| formula | symmetry | method | result |
|---|---|---|---|
| VMoCo2Si2 | P-4m2 | GGA-PBE | density 6.468 g/cm^3; mean nearest-neighbour (NN) spacing 2.370 Å; V–neighbour distance averaged over the 4 closest atoms 2.362 Å; Mo–neighbour distance averaged over the 4 closest atoms 2.386 Å |
| InGa₂Al₃As₂P₄ | P1, #1 | GGA-PBEsol | density 3.857 g/cm^3; mean nearest-neighbour (NN) spacing 2.390 Å; cell length a 6.831 Å; b lattice parameter 6.851 Å; unit-cell parameter c 6.853 Å; P–neighbour distance averaged over the 4 closest atoms 2.395 Å |
| Al₅InP₃As₃ | P1, #1 | GGA-PBE | density 3.411 g/cm^3; mean nearest-neighbour (NN) spacing 2.423 Å; cell length a 6.962 Å; b lattice parameter 6.962 Å; unit-cell parameter c 6.971 Å; Al–neighbour distance averaged over the 4 closest atoms 2.441 Å |
| CsKAgInBr₆ | F-43m, #216 | GGA-PBEsol | density 4.519 g/cm^3; mean nearest-neighbour (NN) spacing 2.925 Å; cell length a 10.87 Å; Cs–neighbour distance averaged over the 12 closest atoms 3.844 Å; K–neighbour distance averaged over the 12 closest atoms 3.844 Å |
| NaLiH₄N₂ | Fdd2, #43 | GGA-PBEsol | density 1.406 g/cm^3; mean nearest-neighbour (NN) spacing 1.336 Å; b lattice parameter 8.424 Å; unit-cell parameter c 9.380 Å; Na–neighbour distance averaged over the 10 closest atoms 2.580 Å; Li–neighbour distance averaged over the 10 closest atoms 2.287 Å |
| Zn₄SnGe₃O₁₂ | Cm, #8 | GGA-PBE | density 4.400 g/cm^3; mean nearest-neighbour (NN) spacing 1.839 Å; cell length a 14.28 Å; b lattice parameter 5.833 Å; unit-cell parameter c 10.05 Å; β (conventional cell) 134.6 degrees |
| V₁₂SnGeSi₂ | Fm-3, #202 | GGA-PBE | density 6.518 g/cm^3; mean nearest-neighbour (NN) spacing 2.392 Å; cell length a 9.565 Å; Ge–neighbour distance averaged over the 12 closest atoms 2.636 Å; Sn–neighbour distance averaged over the 12 closest atoms 2.755 Å |
| ScGaInN₃ | Pm, #6 | GGA-PBEsol | density 6.668 g/cm^3; mean nearest-neighbour (NN) spacing 2.110 Å; cell length a 5.513 Å; b lattice parameter 3.166 Å; unit-cell parameter c 7.747 Å; β (conventional cell) 90.16 degrees |